1. Fe<sub>7</sub>InN<sub>2</sub> (P4/mmm, tetragonal): DFT (PBEsol) a 3.790 Å, length of lattice vector c 7.401 Å, crystal density 8.337 g cm⁻³, mean nearest-neighbour distance 2.018 Å